Calculated properties

Formula; System; Method; Remark; in-plane stress along the 7.04 Å cell edge in the bulk crystal at the same strain (tensile positive) [GPa]; Bulk stress σ_yy at the same strain (y in-plane and perpendicular to the 7.04 Å cell edge, tension positive) [GPa]; in-plane shear stress along the 7.04 Å cell axis (absolute value, bulk reference at the same strain) [GPa]
Pbcn HfO2 (111) slab in vacuum (5 cation layers); indexed on a 4.9 × 5.7 × 5.2 Å cell, at -1.5% biaxial strain, bare; r2SCAN+rVV10; not checked against measurements; -5.59; -4.25; 1.02